Calculations on orthorhombic Sr<sub>2</sub>Cr<sub>2</sub>O<sub>5</sub> (Pmmm) (ferromagnetic) with PBEsol+U+SOC (remark: doubtful) yield a density of states within about 0.2 eV of the Fermi level of 0.325 states/eV per atom and a largest spin moment on one atom of 3.014 μB.
With r2SCAN, we obtain for Cr4Mg2CAs (P-3m1) (remark: doubtful) a formation energy of 0.23 eV per atom.
Calculations on rhombohedral Ca<sub>4</sub>Pd<sub>2</sub>Au (R-3m) with PBEsol yield a volume of 24.6 Å³ per atom.
With SevenNet-l3i5 (machine-learned potential), we obtain for Co4Ni3Pt (P2/m) (remark: without LO-TO splitting) a highest zone-center phonon of 331 cm⁻¹.
Calculations on triclinic Ag<sub>4</sub>In<sub>4</sub>Se<sub>5</sub>S<sub>3</sub> (P1) (biaxial ε<sub>∥</sub> = -1%, (001) plane) with GW (G₀W₀@r2SCAN) yield a calculated smallest direct gap of 0.973 eV.
With r2SCAN, we obtain for MgCdZn2S4 (I-42m) a calculated smallest direct gap of 2.623 eV.
With LDA, we obtain for monoclinic Ni<sub>3</sub>Te<sub>4</sub> (C2/m) a volume of 19.2 Å³ per atom.
Calculations on tetragonal Co<sub>2</sub>PtNi (P4/mmm) (biaxial ε<sub>∥</sub> = -2.4%, (001) plane) with OFR2 yield a magnetic moment of 1.14 μB per atom.
With BEEF-vdW, we obtain for trigonal La<sub>3</sub>Y<sub>2</sub>LuO<sub>9</sub> (P3m1) (remark: doubtful) a hole mass (harmonic mean over directions) of 4.916 m_e.
Calculations on rhombohedral Sc<sub>5</sub>SeO<sub>4</sub> (R-3m) with MACE-MPA-0 (machine-learned potential) yield a volume of 12.8 Å³ per atom.
Calculations on tetragonal TaNi<sub>2</sub>Al<sub>5</sub> (I4/mmm) with MACE-MPA-0 (machine-learned potential) yield a volume of 14.0 Å³ per atom.
With MACE-MPA-0 (machine-learned potential), we obtain for cubic HfFeRhAl (F-43m) a volume of 14.6 Å³ per atom.
Calculations on Ru₂PtAgAl₆ (No. 38) with HSE06 yield a density of states within about 0.2 eV of the Fermi level of 0.112 states/eV per atom.
With GW (G₀W₀@r2SCAN), we obtain for monoclinic GeS<sub>2</sub> (germanium disulfide) (P2<sub>1</sub>/c) (in the unit cell of SiS<sub>2</sub>) a calculated smallest direct gap of 3.812 eV.
Calculations on trigonal Zr<sub>2</sub>TiCN<sub>2</sub> (P3m1) (+3.6% [0001]/[1-100] shear strain) with PBEsol yield a density of states within about 0.2 eV of the Fermi level of 0.319 states/eV per atom, an energy relative to the unstrained cell of 8.919 meV/atom and a shear stress of 6.914 GPa.
With LDA, we obtain for orthorhombic MnTe<sub>2</sub> (manganese ditelluride) (Cmce) (biaxial ε<sub>∥</sub> = +0.8%, (001) plane) a magnetic moment of 0.76 μB per atom.